We ran MACE-MPA-0 (machine-learned potential) on tetragonal Pb2ZrRuO6 [I4/m, tetragonal] and found that its formation energy from the elements is -1.9 eV/atom.
When rhombohedral NbVC2 [R-3m, rhombohedral] is calculated with PW91, the D(E) averaged from about 0.2 eV below to about 0.2 eV above EF is 0.449 states/eV per atom and the average vF is 4.685 10⁵ m/s.
We ran PET-OMat-S (machine-learned potential) on cubic NiPtAgAl [F-43m, cubic] and found that its formation energy from the elements is -0.3 eV/atom.
When monoclinic ordered Mg0.5Cd0.5Cl2 [P2/m, monoclinic] is calculated with PBE+D3(BJ), the a-axis length is 6.230 Å, the unit-cell edge length b is 3.727 Å, the c lattice constant is 6.506 Å, the crystallographic density Dx is 3.261 g/cc, the average nearest-neighbor distance is 2.537 Å and the interaxial angle β in the conventional cell is 110.2 °.
We ran r2SCAN on In2B2SbP3 [Fmm2] and found that its D(E) averaged from about 0.2 eV below to about 0.2 eV above EF is 0.395 states/eV per atom.
We ran PBEsol on cubic Sn2RuTaO6 [Fm-3m, cubic] and found that its formation energy from the elements is -1.6 eV/atom.
We ran SevenNet-0 (machine-learned potential) on orthorhombic Mn3Fe3Ga2 [Amm2, orthorhombic] ((010) plane strained biaxially by -1.5%) and found that its volume per atom is 12 Å³/atom.
When Co3Ni3P2As4 [Cm] is calculated with MACE-MPA-0 (machine-learned potential), the formation energy from the elements is -0.3 eV/atom.